DFT results

We ran rev-vdW-DF2 on HfTiCl6 (P-31m) (remark: doubtful: the k-mesh, or the interpolation on it, may be too coarse) and found that its magnetic moment is 0.07 μB per atom.